[GGA-PBEsol] Sn8CuCo (space group C222, No. 21): near-Fermi-level density of states (DOS, window half-width ≈ 0.2 eV) = 0.409 states/eV per atom, polycrystalline shear modulus in the Voigt-Reuss-Hill approximation = 28.54 GPa, Hill-averaged Young's modulus = 74.90 GPa, Poisson's ratio (Hill) = 0.312, polycrystalline longitudinal elastic wave velocity v_l = 3.630 km/s, aggregate shear-wave velocity V_S = 1.897 km/s
[HSE] CuSeO3 (space group P21/m, No. 11) (remark: doubtful: it includes the strain energy of another functional's geometry): ΔE_f = -0.37 eV per atom; vs lab value: CuSeO3 (phase not stated): formation enthalpy -0.80199 eV/atom (single crystal, 298.15 K, solution calorimetry)
[r²SCAN] Pt2RuNb (space group P4/mmm, No. 123): volume = 15.1 A^3/atom
[r²SCAN] Ca3AlO4F (space group I4/mcm): volume = 12.1 A^3/atom
[r²SCAN] Ru2CaGeAs (space group I4mm, No. 107): volume = 18.0 A^3/atom
[r2SCAN+D3(BJ)] Cl3F (space group Cmc21), at 6 GPa: volume = 18.2 A^3/atom
[PET-OMat-S (machine-learned potential)] GaPt2Mg (space group I4/mmm, No. 139): ΔE_f = -0.74 eV per atom
[GGA-PBEsol] TaN (space group Pm-3m, No. 221) (remark: without LO-TO splitting): top zone-centre optical mode = 571 cm⁻¹
[GGA-PBEsol] Cu3Si (space group P4/mmm), on the lattice of Ru3Si: near-Fermi-level density of states (DOS, window half-width ≈ 0.2 eV) = 0.296 states/eV per atom, mean Fermi speed = 8.244 10⁵ m/s, Drude ħω_p (rms average over x, y and z) = 7.538 eV, intraband plasma energy for polarisation parallel to the basal plane = 7.842 eV, free-carrier plasma energy in the c direction = 6.892 eV, orientation-averaged ρλ product = 8.527 10⁻¹⁶ Ω m²
[r²SCAN] ordered Cd0.25Hg0.5Zn0.25S (space group Cm, No. 8), -0.5% uniaxial deformation along [100]: volume = 24.0 A^3/atom
[r²SCAN] Ru2LaSiAs (space group I4mm, No. 107), at p = 4 GPa (remark: without LO-TO splitting): top zone-centre optical mode = 384 cm⁻¹
[r2SCAN+rVV10] Ge2MnSe4 (space group R-3m), at 2 GPa: calculated VBM–CBM gap = 0.00 eV
[r²SCAN] Cs2SiS3 (space group C2/m): lattice constant a = 13.80 Å, b lattice parameter = 7.210 Å, c = 10.00 Å, ρ_calc = 3.199 g cm⁻³, mean distance to the closest neighbouring atom = 2.572 Å, angle between the a and c axes of the conventional cell = 125.5 °
[optB88-vdW] GaAuTeSe (space group I212121, No. 24) (remark: doubtful: the cell and its end members may not have kept one structure): enthalpy of mixing ΔH_mix from the I-42d end members AuGaTe2 and AuGaSe2 = 12.35 meV atom⁻¹
[r²SCAN] CuAsS (space group P-3m1), -1.6% biaxial strain in the (10-10) plane: c = 9.276 Å, ρ_calc = 4.985 g cm⁻³, mean distance to the closest neighbouring atom = 2.247 Å, shortest S nearest-neighbour distance = 2.154 Å, maximum distance from S to its first-shell neighbors = 2.255 Å, ε_⊥ (normal to the (10-10) plane) = 1.776 %; vs lab value: unstrained CuAsS (lautite, Pna21): density 4.9 g/cm³
[rVV10] SnCuS3 (space group R-3, No. 148), ε = -2.25% along [0001], all other strain components zero: softest optical mode frequency at q = 0 (negative if unstable) = 54.66 cm⁻¹